Crystal	Symmetry	Case	Theory	Remark	Result
monoclinic Hf5TiN6	P2/m, no. 10	-	LDA	-	density of states within about 0.4 eV of the Fermi energy 0.333 states/eV per atom
monoclinic Mo3Al8	C2/m, no. 12	lead replacing aluminum (Pb_Al) (site 4 of 4), on 1 of 24 sublattice sites	LDA	doubtful: it includes the strain energy of another functional's geometry	substitutional energy 2.98 eV
cubic Sr3Nb4O12	Im-3, no. 204	neutral missing niobium atom (v_Nb), pure-element reservoirs, 38-atom supercell	MACE-MPA-0 (machine-learned potential)	-	energy of formation 5.46 eV
orthorhombic Au4In3Sb	Pmm2, no. 25	mercury replacing gold (Hg_Au) (next to 2 Au, 3 In and 4 Sb), on 1 of 16 sublattice sites	PET-MAD-S 1.6 (machine-learned potential)	-	substitutional energy 0.51 eV
Bi2InSbTe6	Imm2	(010) surface, 6.3 Å film	PBEsol	-	E_surf 0.20 J/m2
cubic Ni8N	Fm-3m, no. 225	-	PBEsol	-	enthalpy of formation 0.02 eV/atom
orthorhombic Li3BiO4	Fmmm, no. 69	-	r2SCAN	-	volume per atom 9.9 A^3/atom
hexagonal ZrNb3N4	P-6m2, no. 187	-	r2SCAN+D3(BJ)-ATM+SOC	-	density of states within about 0.2 eV of the Fermi energy 0.218 states/eV per atom